PdCo8 (space group I4/mmm) by GGA-PBEsol → density of states within about 0.2 eV of the Fermi level 1.033 states/eV per atom, spin polarisation near the Fermi level -70.67 %, shear modulus (Hill average) 110.5 GPa, Young's modulus (Hill average) 286.0 GPa, elastic constant C11 406.3 GPa, elastic constant C12 102.3 GPa
dititanium oxide (space group P42/mnm) by OFR2 → density of states within about 0.2 eV of the Fermi level 0.635 states/eV per atom